| compound | space group | case | functional | result |
|---|---|---|---|---|
| ordered PbTe0.5Se0.5 | P4/mmm | - | rev-vdW-DF2 | ρ_calc 8.027 g/cm³; mean NN distance 3.178 Å; mean Se–neighbor distance (6 nearest neighbors) 3.179 Å; mean Te–neighbor distance (6 nearest neighbors) 3.179 Å |
| Pb4SnSe5 | I4/mmm | (110) surface, film thickness 12.1 Å | PBEsol | electron affinity 3.61 eV |